First-principles data

crystal & system & theory & remark & ΔE_diss(0 K) [eV] \\
\hline
B(OH2) + H channel of gas-phase BH(OH2) dissociation & - & CCSD(T)//ωB97X-D3(BJ) & not checked against measurements; a structure keeps a stray imaginary mode; the neutral has a lower form & 3.58 \\
the gas-phase dissociation Ni(CO)2(NCMe) → Ni(CO)(NCMe) + CO & NCMe: acetonitrile & ωB97M-V//ωB97X-D3(BJ) & not checked against measurements & 1.05 \\
gas-phase dissociation c-C3H6 → C3H5 (SMILES [CH]1CC1) + H & parent molecule: cyclopropane & r2SCAN-D4//ωB97X-D3(BJ) & not checked against measurements & 4.36 \\
loss of NH2 from TiCl3(NH2) to give TiCl3 in the gas phase & - & PBE0-D3(BJ)//ωB97X-D3(BJ) & not checked against measurements & 3.28 \\
the gas-phase dissociation Ru(Me-amd) → Ru + Me-amd & Me-amd: N,N'-dimethylacetamidinato & r2SCAN-D4//ωB97X-D3(BJ) & not checked against measurements; a ground state's spin is unsure; an atom's spin-orbit lowering may be too small & 2.70 \\
loss of CH3 from AcOH to give HOCO in the gas phase & parent molecule: acetic acid & CCSD(T)//ωB97X-D3(BJ) & not checked against measurements & 4.04 \\
gas-phase dissociation ZnMe(OH) → ZnMe + OH & - & B2GP-PLYP-D3(BJ)//ωB97X-D3(BJ) & not checked against measurements & 4.36 \\
WCl(NH2) + Cl channel of gas-phase WCl2(NH2) dissociation & - & PBE0-D3(BJ)//ωB97X-D3(BJ) & not checked against measurements; a ground state's spin is unsure & 4.61 \\